{"formula": "six-coordinate site of α-AlF3(01-12)", "case": "reaction Al(NH2)* + 2 F* → Al vacancy + AlF2(NH2)(g) at a top Al atom (originally bonded to 6 F), 1.92 nm² cell", "xc": "rev-vdW-DF2//r2SCAN+rVV10", "remark": "not checked against measurements", "energy change on desorption of the etch product [eV]": 5.22}
{"formula": "fluorinated α-Al2O3(0001), θ(F) = 10.2 nm⁻²", "case": "reaction Al(OCH3)* + 2 F* → Al vacancy + AlF2(OCH3)(g) at a top Al atom (originally bonded to 3 F and 3 O), in a rebuilt form of the surface, 1.37 nm² cell", "xc": "rev-vdW-DF2//r2SCAN+rVV10", "remark": "not checked against measurements; the surface has many rebuilt forms, and lower ones may exist", "energy change on desorption of the etch product [eV]": 5.03}
{"formula": "bare bixbyite Y2O3(111)", "case": "reaction Y(CH3COO)3* + 3 H* (on O) → Y vacancy holding 3 H + Y(CH3COO)3(g) at a top Y atom (originally bonded to 5 O), 1.94 nm² cell", "xc": "rev-vdW-DF2//r2SCAN+rVV10", "remark": "not checked against measurements; a state may be metastable", "energy change on desorption of the etch product [eV]": 5.92}
{"formula": "ScF3(100) (5-fold-coordinated site)", "case": "reaction ScI2* + F* → Sc vacancy + ScFI2(g) at a top Sc atom (originally bonded to 5 F), 1.62 nm² cell", "xc": "rev-vdW-DF2//r2SCAN+rVV10", "remark": "not checked against measurements; a state may be metastable; includes a rearrangement of the surface; the vacancy's form may be peculiar to r2SCAN+rVV10", "energy change on desorption of the etch product [eV]": 5.11}
{"formula": "fluorinated monoclinic HfO2(-111), with 18.3 F per nm²", "case": "reaction Hf(py)* + 4 F* → Hf vacancy + HfF4(py)(g) (py = pyridine) at a top Hf atom (originally bonded to 6 F; already out on the surface, 6.3 Å from its lattice site), in a rebuilt form of the surface, 1.31 nm² cell", "xc": "r2SCAN+rVV10", "remark": "not checked against measurements; the surface has many rebuilt forms, and lower ones may exist; the surface is metastable, as it has a lower form", "energy change on desorption of the etch product [eV]": 3.27}